Simulation summary

Q: What does hybrid DFT (HSE06) give for substitutional Ag in diamond (C) (charge +2, spin 1/2, about C3v symmetry, nucleus: C with 4 C at 1.53 to 1.56 Å, 2.55 Å from the atom with the most spin, mean of 6 alike)?
A: The ¹³C hyperfine tensor eigenvalue with the smallest absolute value is 4.07 MHz, the intermediate-magnitude principal value of the ¹³C hyperfine tensor is 4.57 MHz, the largest-magnitude principal value of the ¹³C hyperfine tensor is 8.37 MHz and the core-polarization contribution to the ¹³C isotropic hyperfine coupling constant is -1.17 MHz.

Q: What does hybrid DFT (HSE06) give for C at the O position adjacent to Nb at the Zr position in baddeleyite (O$_2$Zr) (charge 0, spin 1/2, on the O site with 4 Zr at a mean 2.21 Å, about C1 symmetry, nucleus: C with 1 Nb at 2.01 Å and 3 Zr at 2.27 to 2.38 Å, part of the defect and with the most spin) (remark: this charge is never the stable one)?
A: The ¹³C hyperfine tensor eigenvalue with the smallest absolute value is -22.9 MHz, the intermediate-magnitude principal value of the ¹³C hyperfine tensor is -26.4 MHz, the largest-magnitude principal value of the ¹³C hyperfine tensor is 145 MHz and the core-polarization contribution to the ¹³C isotropic hyperfine coupling constant is -68.7 MHz.